Simulation summary

compound & space group & case & theory & result & experiment \\
\hline
Be2ZnH6 & C222 & - & PBEsol & unit-cell edge length a 4.459 Å; unit-cell parameter b 7.972 Å; c-axis length 4.897 Å; calculated density 1.707 g/cm^3; avg. NN distance r$_{NN}$ 1.447 Å & - \\
ZrTiO$_{4}$ & P2$_{1}$/m, No. 11 & under an applied pressure of 10 GPa & PBE & unit-cell edge length a 5.222 Å; unit-cell parameter b 3.339 Å; c-axis length 7.381 Å; calculated density 5.388 g/cm^3; avg. NN distance r$_{NN}$ 1.976 Å; shortest O–neighbor distance in the first coordination shell 1.945 Å & ZrTiO4 (orthorhombic, Pbcn) at ambient pressure: density = 5.15 g/cm³ (theoretical density from unit cell) \\